| formula | space group | case | functional | remark | result |
|---|---|---|---|---|---|
| hexagonal La<sub>2</sub>PtCdGe<sub>2</sub> | P-6m2 | - | LAK | doubtful: it includes the strain energy of another functional's geometry | enthalpy of formation -0.85 eV per atom |
| tetragonal ZrHf<sub>3</sub>O<sub>8</sub> | P-4m2 | on the lattice of ZrTi3O8 | DFT-PBEsol | - | electron effective mass 0.54 m_e |